1. Co7 Pt1 in Fm-3m, substitutional Fe impurity at the Co site (next to 12 Co), 1 in 28: GGA-PBEsol electronic density of states near the Fermi level (within about 0.4 eV) 1.132 states/eV per atom, near-E_F spin polarization -60.41 %, net μ_spin per cell 49.28 μB, maximum local spin moment 2.783 μB
2. Ag1 Pt2 Sc4 in R-3m, (10-11) face, 11.8 Å film: GGA-PBEsol electronic density of states near the Fermi level (within about 0.2 eV) 0.910 states/eV per atom
3. α-Mg2C3, substitutional Ni impurity at the C site (2-fold site), 1 in 24: PET-OMat-S (machine-learned potential) substitution energy 3.54 eV
4. Al7 Ce1 In1 Pd2 in Cm: GGA-PBEsol V/N 18.0 Å^3/atom
5. Au1 Cu1 Pt4 in P4/mmm, (110) face, 3.9 Å film: HSE electronic density of states near the Fermi level (within about 0.2 eV) 0.640 states/eV per atom
6. As1 B3 P1 Sb1 in Cm, (010) face, 6.8 Å film: DFT-LDA valence band maximum below the vacuum level 5.55 eV
7. Pb5S2Te3 in C2/m, Se substituting for Te (site 1 of 2), 1 in 9: vdW-DF2 (remark: doubtful: it includes the strain energy of another functional's geometry) substitution energy -0.36 eV
8. MgTi2Ir2, (101) film, about 11 Å thick (on the ordered crystal's own axes): GGA-PBEsol electron work function 3.85 eV